At the r2SCAN+rVV10 level, a B atom (in a molecule with no bond to the surface; bonded to 3 O) of intact adsorbed B(OEt)3 on α-cristobalite SiO2(101) with 4.9 single silanols per nm² (coverage 0.61 per nm²) shows a shortest B–O bond length of 1.36 Å, a d_max(B–O) of 1.37 Å and a height z (z = 0 at the top heavy atom of the adsorbate-free surface) of 2.1 Å. According to HSE06, complex of one oxygen vacancy and 2 fluorine atoms near the a-HfO₂/a-InGaZnO₄ interface (in the amorphous InGaZnO₄, 2.0 Å away from interface 2) (remark: one site in one model; a metastable level; the glass itself may hold the carrier; the defect moves or rebonds away from this site; involves a charge at which the stack's own anions bond to each other; this method missed its lab check) has a defect level (+2/+1) above E_V of a-InGaZnO₄ of 1.98 eV.